Crystal & Case & Method & Conduction band minimum below the vacuum level [eV] \\
\hline
orthorhombic lithium selenoindate & (010) surface plane, slab thickness = 17.1 Å & GGA-PBE & 4.30 \\